Calculated properties

compound	space group	case	theory	remark	enthalpy of formation [eV per atom]	measured
rhombohedral ordered In$_{0.5}$Al$_{1.5}$O$_{3}$	R3	-	DFT (PBEsol)	-	-2.73	-
monoclinic Mg$_{5}$ZnGaAl$_{3}$O$_{12}$	Cm	-	MACE-MPA-0 (machine-learned potential)	-	-2.62	-
InGaSe2	P-3m1	-	PBEsol+D3(BJ)	doubtful: it includes the strain energy of another functional's geometry	-0.45	-
monoclinic MgAg$_{2}$	C2/m	-	PET-OMat-S (machine-learned potential)	-	-0.14	-
orthorhombic Al$_{3}$AsSb$_{2}$	Imm2	-	DFT (PBEsol)	-	-0.21	-
monoclinic ordered W$_{0.5}$Mo$_{0.5}$Si$_{2}$	C2/m	-	DFT (PBE)	doubtful: it includes the strain energy of another functional's geometry	-0.41	-
monoclinic In$_{4}$Ga$_{2}$P$_{3}$As$_{3}$	Cm	-	r2SCAN+D4	doubtful: it includes the strain energy of another functional's geometry	-0.38	-
orthorhombic Y$_{2}$Re$_{4}$SiGeC$_{2}$	Amm2	-	DFT (PBEsol)	-	-0.39	-
rhombohedral TiNiSi$_{4}$	R-3m	-	DFT (PBEsol)	-	-0.42	-
triclinic HgSbS$_{3}$	P-1	freestanding sheet, layer number N = 1	DFT-LDA	-	-0.02	-
B1 AlN	-	-	DFT (PBE)	-	-1.18	AlN (wurtzite, P63mc): formation enthalpy = -318.4 kJ/mol, or -1.65 eV/atom (300 K)
Zr8C3N5	Cmm2	-	rSCAN	doubtful: it includes the strain energy of another functional's geometry	-1.71	-
In3PAsSb	Imm2	-	DFT-LDA	-	-0.15	-
monoclinic KEuAu$_{2}$Al$_{2}$	Cm	-	MACE-MPA-0 (machine-learned potential)	-	-0.35	-
ScIn2Cu3O6	C2/m	-	DFT-LDA	-	-1.71	-
monoclinic In$_{4}$AlGaSe$_{3}$S$_{3}$	Cm	-	DFT-LDA	doubtful: it includes the strain energy of another functional's geometry	-0.57	-
tetragonal HfGeZr$_{2}$O$_{8}$	P-42m	-	SevenNet-0 (machine-learned potential)	-	-2.99	-
Mg4In8SbAs3	Cm	-	WC	-	-0.13	-
orthorhombic ordered GaP$_{0.4}$As$_{0.6}$	Imm2	-	DFT-LDA	doubtful: it includes the strain energy of another functional's geometry	-0.36	-
triclinic SnGeSi$_{2}$O$_{8}$	P1	-	SevenNet-l3i5 (machine-learned potential)	-	-2.12	-
orthorhombic ZnAlCrS$_{4}$	Imma	-	r2SCAN+rVV10	doubtful: it includes the strain energy of another functional's geometry	-1.21	-
tetragonal LaOs$_{2}$Si$_{2}$	I4/mmm	-	MACE-MPA-0 (machine-learned potential)	-	-0.71	-
tetragonal Pb$_{2}$SnSe$_{3}$	I4/mmm	-	optB86b-vdW	doubtful: it includes the strain energy of another functional's geometry	-0.54	-
monoclinic MgIn$_{2}$Sb	Cm	-	SevenNet-0 (machine-learned potential)	-	-0.05	-